DFT results

Ca2AuAs (P21/m), (100) face by r2SCAN meta-GGA => ionisation energy 3.4 eV
Cs3Rb3Sr4Nb2O12 (C2/m) by r2SCAN+U ΔSCF, scaled to measurement => estimated position of the lowest-energy 4f–5d absorption of trivalent cerium 2.16 eV